DFT results

PET-OMat-S (machine-learned potential) predicts that W2TaAl3 (space group Cmmm) has a min. optical phonon freq. at Γ (imag. as negative) of 47.73 1/cm.
PBEsol predicts that CdBiS2Br (space group C2/m) has a min. optical phonon freq. at Γ (imag. as negative) of 37.11 1/cm, a mean clamped-ion dielectric constant of 9.090 and a directionally averaged long-wavelength refractive index of 3.015.
HSEsol predicts that alpha-TiCr2 (ε_biax = +3% in the (001) plane, all other strains zero) has a min. optical phonon freq. at Γ (imag. as negative) of 222.2 1/cm.
MACE-MPA-0 (machine-learned potential) gives Mg2NbCu3 (space group P4/mmm) a min. optical phonon freq. at Γ (imag. as negative) of 91.32 1/cm.
PBEsol predicts that TiVW2N4 (space group Amm2) has a min. optical phonon freq. at Γ (imag. as negative) of 178.5 1/cm, an electron-phonon mass enhancement parameter λ of 0.212 and an electron mean free path λ (300 K) of 10.21 nm.
HSE06 predicts that NbPt (space group Amm2) (ε_[001] = +1%, uniaxial) has a min. optical phonon freq. at Γ (imag. as negative) of 79.99 1/cm.
LDA gives HfRuI6 (space group P-31m) (+1.5% biaxial strain in the (0001) plane, other dimensions held) a min. optical phonon freq. at Γ (imag. as negative) of -55.45 1/cm.
PBE0 predicts that LiSb3O4Cl2 (space group Amm2) has a min. optical phonon freq. at Γ (imag. as negative) of 77.27 1/cm.
r2SCAN predicts that 2-MnP4 (space group P-1) (-1% biaxial strain in the (010) plane) has a min. optical phonon freq. at Γ (imag. as negative) of 172.8 1/cm.
PBEsol gives A15 trichromium silicide (-3% isotropic strain within the (111) plane) a min. optical phonon freq. at Γ (imag. as negative) of 220.3 1/cm.
PBEsol predicts that KMgBO3 (space group C2/c) has a min. optical phonon freq. at Γ (imag. as negative) of 93.72 1/cm, a mean clamped-ion dielectric constant of 2.838 and a directionally averaged long-wavelength refractive index of 1.685.
LDA+U predicts that 2H-YCuO2 has a min. optical phonon freq. at Γ (imag. as negative) of 34.51 1/cm, a mean clamped-ion dielectric constant of 4.371, a directionally averaged long-wavelength refractive index of 2.091 and a birefringence n∥ − n⊥ relative to the optic axis of -0.052.